Computed values

According to r2SCAN, NaPd3S4 (110) (Pm-3n, #223) has a surface energy σ of 0.65 J/m^2.
At the PBEsol level, Y16PdAl15O48 (120) (P-1, #2) (remark: may be polar) shows a surface energy σ of 1.54 J/m^2.
At the r²SCAN+rVV10 level, kesterite Cu2ZnGeSe4 (110) (remark: may be polar) shows a surface energy σ of 0.64 J/m^2.
At the r2SCAN level, AlTaO4 (110) (I41md, #109) shows a surface energy σ of 1.32 J/m^2.
At the r2SCAN level, HfOsSb (100) (F-43m, #216) shows a surface energy σ of 1.67 J/m^2.
At the r2SCAN level, ordered Hg0.25Cd0.75O (230) (Pmn21, #31) (remark: perhaps lowered by a distortion) shows a surface energy σ of 0.77 J/m^2.
According to r²SCAN+rVV10, TaSeS (0001) (P3m1, #156) has a surface energy σ of 0.21 J/m^2.
According to r2SCAN, hcp Sc (11-20) (P63/mmc, #194) has a surface energy σ of 1.34 J/m^2.